Calculated properties

La2CuSi [R3m], neutral O interstitial, 32-atom cell, from the pure elements; r2SCAN meta-GGA; formation energy: -6.14 eV
monoclinic Pb3SnS2Se2 [C2/m, monoclinic]; r2SCAN meta-GGA; length of lattice vector a: 7.391 Å; b lattice parameter: 4.268 Å; lattice constant c: 14.16 Å; theoretical density: 7.266 g/cc; ⟨dNN⟩: 3.002 Å; mean interatomic distance between sulfur and its 6 nearest neighbouring atoms: 2.969 Å